Calculated properties

1. initially clean Ge(100)-p(2×2) (asymmetric dimers) with 3.1 HF/nm² added, recoil ejection of GeF from the surface, kick along the outward normal to the group GeF as a whole, which has 3 Ge-Ge bonds to the surface and whose Ge lies 1.66 Å below the highest atom, 1.28 nm² cell at 0 K, one trajectory after a recoil of 6.811 eV: r2SCAN molecular dynamics GeF displacement along the outward normal at t = 14.8 fs 0.55 angstrom, GeF displacement along the outward normal at t = 29.8 fs 1.04 angstrom, GeF displacement along the outward normal at t = 46.3 fs 1.50 angstrom, GeF displacement along the outward normal at t = 67.3 fs 2.02 angstrom, GeF displacement along the outward normal at t = 89.8 fs 2.52 angstrom, GeF displacement along the outward normal at t = 115.3 fs 3.02 angstrom